Computed values

| Crystal | Space group | System | Functional | Remark | Result |
|---|---|---|---|---|---|
| Si₂CN₄ | Aea2, No. 41 | magnesium atom occupying a silicon lattice site | DD-RSH-CAM | - | r_min(Mg–N), charge state q = +4 1.92 Å; off-center displacement of Mg (charge state +4) 3.65 Å; r_min(Mg–N), charge state q = -1 1.93 Å; off-center displacement of Mg (charge state -1) 0.34 Å; r_min(Mg–N), charge state q = -2 1.95 Å; off-center displacement of Mg (charge state -2) 0.21 Å |
| AlN | - | magnesium interstitial defect | DFT-HSE06 | this charge state isn't settled | r_min(Mg–N), charge state q = +2 2.01 Å; r_min(Mg–N), charge state q = 0 2.00 Å |